First-principles data

a single Ag adatom at an A step (with a square microfacet) of Rh(111) / transition-state theory on PBEsol (remark: the same calculation in r2SCAN+rVV10 missed its lab check on barriers) / single-path hop rate of a step-attached adatom along the step foot at 25 °C 8.8e+06 s⁻¹ / single-path hop rate of a step-attached adatom along the step foot at 100 °C 1.1e+08 s⁻¹ / single-path hop rate of a step-attached adatom along the step foot at 250 °C 2.1e+09 s⁻¹ / single-path hop rate of a step-attached adatom along the step foot at 400 °C 1e+10 s⁻¹